Simulation summary

At the r²SCAN ΔSCF on r²SCAN+rVV10 geometries level, a C atom (in C5H8O2; bonded to O and 2 C, and to C of the surface) of reacted acetylacetone (enol) (turned into C6H11O2 (with CH3 from the slab, on Si)) on amorphous SiO2 with 2.1 OSiMe3 and 2.1 OH per nm² (coverage 0.69 per nm²) (remark: its lab check passed, but had no case like this; one small patch, and a learned potential made the glass; the surface is metastable, as it has a lower form; other products may be lower) shows a BE(C 1s) relative to E_vac of the surface prior to adsorption (single-line experimental calibration) of 291.48 eV.